First-principles data

compound & symmetry & functional & remark & excess enthalpy over a mechanical mixture of I4/mcm V2Co and I4/mcm Zr2Co [meV atom⁻¹] \\
\hline
ZrVCo & Imma, #74 & r²SCAN-L & doubtful: it includes the strain energy of another functional's geometry & -68.64 \\
Zr3VCo2 & Fmm2, #42 & r²SCAN & doubtful: the cell and its end members may not have kept one structure & 98.65 \\